Computed values

1. Y2Sc4InN7 (space group R-3m): DFT-HSE06 computed largest eigenvalue gap in the neighborhood of the Fermi level 1.292 eV, computed energy of the lowest unoccupied state relative to the highest occupied state 1.292 eV
2. Ga₅AlP₄As₂ (space group Pm, No. 6): DFT (LDA) computed largest eigenvalue gap in the neighborhood of the Fermi level 1.143 eV, computed energy of the lowest unoccupied state relative to the highest occupied state 1.143 eV
3. Ag₄TeO₄S (space group P2₁3, No. 198), point defect Cu_Ag (3-fold site), 1-in-16 replacement: DD-r2SCANH computed largest eigenvalue gap in the neighborhood of the Fermi level 1.992 eV, computed energy of the lowest unoccupied state relative to the highest occupied state 1.992 eV
4. PbGaBO4 (space group Pnma), neutral Ga vacancy, 28-atom cell: SOGGA computed largest eigenvalue gap in the neighborhood of the Fermi level 2.649 eV, computed energy of the lowest unoccupied state relative to the highest occupied state 0.000 eV